{"compound": "clean GaSb(110)", "system": "reaction N (adatom) + Sb (top layer) → N (top layer) + Sb (adatom) (incorporation of an adatom), 1.58 nm² cell", "method": "r2SCAN+rVV10", "remark": "not checked against measurements; includes a rearrangement of the surface", "energy change on incorporation (negative if favorable) [eV]": -0.92}
{"compound": "clean (110) surface of AlAs", "system": "reaction Sn (adatom) + Al (top layer) → Sn (top layer) + Al (adatom) (incorporation of an adatom), 1.36 nm² cell", "method": "rev-vdW-DF2//r2SCAN+rVV10", "remark": "not checked against measurements", "ΔE_inc, negative for favorable incorporation [eV]": 0.30}